Calculated properties

crystal  case  theory  remark  change in adsorption energy from the clean surface (positive if weaker) [eV]
MoCl4 adsorbed on Mo(321) with an Al precoverage of 5.4 nm⁻²  slab cell with a surface area of 1.11 nm²  optB88-vdW//rev-vdW-DF2  the same calculation in rev-vdW-DF2 missed its lab check on clean surfaces; it may split as it lands; an adsorbed state may be short-lived  1.35
Ru(dmpd)2 adsorbed on Ru(10-15) precovered with 5.9 NH per nm²  1.69 nm² cell, dmpd: 2,4-dimethylpentadienyl  r²SCAN+rVV10//rev-vdW-DF2  the same calculation in rev-vdW-DF2 missed its lab check on clean surfaces; the layer rearranges into a higher form than its reference, and a lower one may exist; an adsorbed state may be short-lived; the search may have missed a lower arrangement of the layer  3.14